First-principles data

According to r2SCAN+rVV10, the reaction Al-O + HF → Al-F + H-O of one molecule with one Al-O bond in LaAlO3 glass (at one 1.78 Å bond picked for a low transition state, with the attacked Al bonded to 4 O, and the leaving O to 3 Al and 1 La at angles of 91°, 92° and 175° to the bond, before the molecule comes) (remark: a learned potential made the glass) has an attacked-Al Bader charge of 2.47 e and a Bader effective charge of the departing O atom of -1.65 e.